Computed values

hybrid DFT (HSE06) gives RbLiGeF6 in P312 (+1.2% shear strain between [0001] and [1-100]) a calculated VBM–CBM gap of 8.7 eV.